Computed values

At the r2SCAN level, La3MgAlS7 (P63, hexagonal) shows an electron effective mass m_n* (density of states) of 1.6 m_e, an effective density of states for electrons at T = 300 K of 5.2e+19 cm⁻³, a spacing of the two lowest CBs of 0.22 eV, a hole effective mass of 1.3 m_e, a hole DOS effective mass of 1.9 m_e and an effective density of states at the valence band edge at 300 K of 6.4e+19 cm⁻³.